Computed values

alpha-CsSO2F by r2SCAN => bulk modulus K 16 GPa
Ta4Nb2C5 in C2/m, monoclinic by r2SCAN => bulk modulus K 272 GPa
PdAg2Bi in F-43m by r2SCAN => bulk modulus K 99 GPa
SmH2 in Fm-3m, cubic by r2SCAN => bulk modulus K 80 GPa
Nb5Mo4Rh in P4/mmm, tetragonal by r2SCAN => bulk modulus K 226 GPa
La2NiGa6 in Fm-3m, cubic by r2SCAN => bulk modulus K 82 GPa
Na2S5 in Pnma, orthorhombic by r2SCAN => bulk modulus K 20 GPa
La2Ni3PdGa2 in P3m1, trigonal by r2SCAN => bulk modulus K 90 GPa
NbRhIrPt in Pmmm, orthorhombic by r2SCAN => bulk modulus K 297 GPa
LaCr4Al8 in I4/mmm, tetragonal by r2SCAN => bulk modulus K 93 GPa
Mg2Pt9Bi in P4/mmm, tetragonal by r2SCAN => bulk modulus K 199 GPa
LaRhAuGe2 in P4/nmm, tetragonal by r2SCAN => bulk modulus K 122 GPa
ordered MoSe1.5S0.5 in P-6m2, hexagonal by r²SCAN+rVV10 => bulk modulus K 52 GPa
La3SnO3 in C2/m, monoclinic by r2SCAN => bulk modulus K 82 GPa
Ti3Cu2Zn in P4/mmm, tetragonal by r2SCAN => bulk modulus K 130 GPa
ordered LaMg0.5Zn0.5 in P4/mmm, tetragonal by r2SCAN => bulk modulus K 40 GPa